First-principles data

We ran r2SCAN+rVV10 on CuMg2InTe4 in I-42m (element: Cu) and found that its lowest phonon frequency among zone-center optical and cell-doubling modes (dispersion-corrected r2SCAN) is 34 cm^-1.
We ran r2SCAN+rVV10 on Ba1 Na1 P1 in P-62m (element: Ba) and found that its lowest phonon frequency among zone-center optical and cell-doubling modes (dispersion-corrected r2SCAN) is 47 cm^-1.
When AgTaI6 in R-3 (element: Ag) is calculated with r2SCAN+rVV10, the lowest phonon frequency among zone-center optical and cell-doubling modes (dispersion-corrected r2SCAN) is 22 cm^-1.